DFT results

Within PBEsol on HSE06 geometries, the aluminum-lanthanum pair (Al<sub>Zr</sub>–La<sub>Zr</sub>) in HfZrO<sub>4</sub> (HZO) (space group Pc, no. 7) (polar orthorhombic phase, Hf and Zr in alternate (001) planes, charge -1, spin 1/2, about C1 symmetry, nucleus: Hf with 7 O at 2.05 to 2.30 Å, 2.14 Å from the atom with the most spin) (remark: this charge is never the stable one; the isotropic part lacks core polarization) is found to have an isotropic ¹⁷⁷Hf hyperfine coupling a of 5.98 MHz and an axial ¹⁷⁷Hf hyperfine coupling b (A∥ = a + 2b) of 3.31 MHz.

Ba on Hf's site next to interstitial Li in monoclinic HfO2 (space group P21/c) (charge 0, spin 1/2, about C1 symmetry, nucleus: Hf with 7 O at 2.02 to 2.22 Å, 2.17 Å from the atom with the most spin) was studied in DD-PBE0 on HSE06 geometries (remark: this charge is never the stable one; the isotropic part lacks core polarization), where its isotropic ¹⁷⁷Hf hyperfine coupling a equals -10.6 MHz and its axial ¹⁷⁷Hf hyperfine coupling b (A∥ = a + 2b) equals -0.56 MHz.

Within PBEsol on HSE06 geometries, the titanium-vacancy pair (Ti<sub>Hf</sub>–V<sub>Si</sub>) in zircon-type hafnium silicate (charge -3, spin 1/2, about Cs symmetry, nucleus: Hf with 8 O at 1.92 to 2.36 Å, 4.5 Å from the atom with the most spin) (remark: the isotropic part lacks core polarization) is found to have an isotropic ¹⁷⁷Hf hyperfine coupling a of 12.9 MHz and an axial ¹⁷⁷Hf hyperfine coupling b (A∥ = a + 2b) of 1.67 MHz.

The hafnium-silicon pair (Hf<sub>Al</sub>–Si<sub>Al</sub>) in AlN (aluminum nitride) (charge -1, spin 1/2, about Cs symmetry, nucleus: Hf with 5 N at 2.00 to 2.93 Å and 1 Si at 2.58 Å, part of the defect and with the most spin) was studied in DD-PBE0 on HSE06 geometries (remark: hardly checked against measurements for such a metal; the orbital term is left out, and may be large; the isotropic part lacks core polarization), where its isotropic ¹⁷⁷Hf hyperfine coupling a equals -14.4 MHz and its axial ¹⁷⁷Hf hyperfine coupling b (A∥ = a + 2b) equals -8.82 MHz.